Crystal & Space group & Case & Theory & Remark & Result \\
\hline
A-La$_2$O$_3$ & - & yttrium-zirconium pair (YLa–ZrLa), charge +1, on the O site with 4 La at 2.37 to 2.45 Å & r2SCAN meta-GGA & such values missed their lab check & initial-state O 1s BE shift vs. pristine bulk (one atom, 1.3 Å from defect center) 0.27 eV; O 1s binding-energy shift from the defect-free crystal in the initial-state approximation (average of 2 atoms 2.2 Å from the defect center) 0.27 eV; O 1s binding-energy shift from the defect-free crystal in the initial-state approximation (average of 2 atoms 2.6 Å from the defect center) 0.39 eV; initial-state O 1s BE shift vs. pristine bulk (one atom, 2.9 Å from defect center) -0.19 eV; initial-state O 1s BE shift vs. pristine bulk (one atom, 3.1 Å from defect center) 0.36 eV; initial-state O 1s BE shift vs. pristine bulk (one atom, 4.5 Å from defect center) -0.12 eV \\
the reaction Hf(MeCp)2(NH2)* → Hf(MeCp)2(NH)* + H* on Hf/N-terminated HfN(100) & - & - & harmonic transition-state theory on optB88-vdW//rev-vdW-DF2 & the same calculation in rev-vdW-DF2 missed its lab check on barriers & decadic logarithm of the forward rate coefficient in s⁻¹ at 200 °C 0.5; decadic logarithm of the forward rate coefficient in s⁻¹ at 300 °C 2.7; decadic logarithm of the forward rate coefficient in s⁻¹ at 400 °C 4.3 \\
ZrC & No. 225 & Sn in solid solution, rich limits set by the pure elements or spontaneous vacancies, ignoring other compounds & r2SCAN meta-GGA & this method missed its lab check & equilibrium E$_a$ for C-vacancy-assisted diffusion from the ground-state site, Zr-rich 3.00 eV; activation energy for C-vacancy-mediated diffusion at equilibrium under C-rich conditions, referenced to the most stable site 6.30 eV \\
Al(hfac)(CH$_3$)$_2$* -> Al(CH$_3$)$_2$* + hfac* on Cu(111) & - & hfac: hexafluoroacetylacetonate & rev-vdW-DF2 & this method puts whole depositions too far uphill & reaction energy E$_{rxn}$, non-interacting separate adsorbates 1.27 eV \\